Computed values

## amorphous InGaZnO4 (a-InGaZnO4), hydroxyl's O at interstitial H (charge +1)
LAK on r2SCAN geometries results
remark: such values missed their lab check; a learned potential made the glass; some sites aren't minima in HSE06; some sites include a lasting rearrangement of the glass
absolute value of C_Q(¹⁷O), averaged over the 6 sites with 2 In + 1 Ga coordination: 5.45 MHz
absolute value of C_Q(¹⁷O), averaged over the 4 sites with 2 In + 1 Zn coordination: 4.99 MHz
size of the quadrupole coupling C_Q of ¹⁷O (mean over the 3 sites where it's bonded to 3 In): 6.17 MHz
absolute value of C_Q(¹⁷O), averaged over the 8 sites with 1 In + 1 Ga coordination: 5.63 MHz
size of the quadrupole coupling C_Q of ¹⁷O (mean over the 8 sites where it's bonded to 1 In, 1 Ga and 1 Zn): 5.64 MHz
absolute value of C_Q(¹⁷O), averaged over the 4 sites with 1 In + 1 Zn coordination: 6.24 MHz